## MgZr2Rh [P4mm]
r2SCAN meta-GGA results
Im ε_inter at ħω = 0.5 eV: 51
Im ε_inter at ħω = 0.75 eV: 48
Im ε_inter at ħω = 1 eV: 42
Im ε_inter at ħω = 1.25 eV: 41
Im ε_inter at ħω = 1.5 eV: 36
Im ε_inter at ħω = 2 eV: 19

## ThAg₃I₂Br₆ [C2/m]
r2SCAN+rVV10 results
Im ε_inter at ħω = 3 eV: 0.42
Im ε_inter at ħω = 5 eV: 3.4

## Ba2RuIrGe2 [P-4m2]
r2SCAN+rVV10 results
Im ε_inter at ħω = 3 eV: 11
Im ε_inter at ħω = 5 eV: 6.5

## AuSb₃ [Cmmm]
r2SCAN+rVV10 results
Im ε_inter at ħω = 0.5 eV: 91
Im ε_inter at ħω = 0.75 eV: 94
Im ε_inter at ħω = 1 eV: 82
Im ε_inter at ħω = 1.25 eV: 50
Im ε_inter at ħω = 1.5 eV: 31
Im ε_inter at ħω = 2 eV: 13